DFT results

Task: estimate the PBEsol+DMFT result for NbIr3 [Pm-3m].
Answer: largest lasting moment of a d shell in the paramagnet 0.023 μB and largest instantaneous moment of a d shell 1.691 μB

Task: estimate the PBEsol+DMFT result for the (11-20) IrNi2Sb6 surface [P-31m] (film thickness 6.6 Å).
Answer: largest lasting moment of a d shell in the paramagnet 0.042 μB, largest instantaneous moment of a d shell 0.958 μB and mass enhancement of the quasiparticles 1.065

Q: What does PBEsol+DMFT give for the neutral V_S defect in Cu2STe [I-42d] (32-atom supercell)?
A: The largest lasting moment of a d shell in the paramagnet is 0.009 μB and the largest instantaneous moment of a d shell is 0.421 μB.

Task: estimate the PBEsol+DMFT result for IrCo2Ni2Al5 [P4mm].
Answer: largest lasting moment of a d shell in the paramagnet 0.333 μB and largest instantaneous moment of a d shell 1.336 μB

Task: estimate the PBEsol+DMFT result for a neutral Co vacancy (site 1 of 5) in IrCo14Pt [P4/mmm] (32-atom cell).
Answer: largest lasting moment of a d shell in the paramagnet 0.820 μB and largest instantaneous moment of a d shell 1.652 μB

Q: What does PBEsol+DMFT give for Mn2Fe2Co [R-3m]?
A: The largest lasting moment of a d shell in the paramagnet is 0.561 μB, the largest instantaneous moment of a d shell is 2.093 μB and the mass enhancement of the quasiparticles is 1.744.

Task: estimate the PBEsol+DMFT result for the Lu_Ti defect in MoSi2-type Ti2Pd (1 out of 18).
Answer: largest lasting moment of a d shell in the paramagnet 0.116 μB and largest instantaneous moment of a d shell 1.672 μB

Q: What does PBEsol+DMFT give for La2Rh2Au [P2/m]?
A: The largest lasting moment of a d shell in the paramagnet is 0.042 μB, the largest instantaneous moment of a d shell is 1.185 μB and the mass enhancement of the quasiparticles is 1.063.

Task: estimate the PBEsol+DMFT result for WMn2Ga [Fm-3m].
Answer: largest lasting moment of a d shell in the paramagnet 0.502 μB, largest instantaneous moment of a d shell 1.956 μB and mass enhancement of the quasiparticles 1.562

Task: estimate the PBEsol+DMFT result for Ga substituting for Co in MnRhCoSi [F-43m] (1 in 8).
Answer: largest lasting moment of a d shell in the paramagnet 3.611 μB and largest instantaneous moment of a d shell 3.757 μB

Q: What does PBEsol+DMFT give for Ru2RhCo4 [Cm]?
A: The largest lasting moment of a d shell in the paramagnet is 0.772 μB, the largest instantaneous moment of a d shell is 1.646 μB and the mass enhancement of the quasiparticles is 1.871.

Task: estimate the PBEsol+DMFT result for the (110) Ti2NbZn3 surface [P4/mmm] (film thickness 7.9 Å).
Answer: largest lasting moment of a d shell in the paramagnet 0.913 μB, largest instantaneous moment of a d shell 1.940 μB and mass enhancement of the quasiparticles 1.562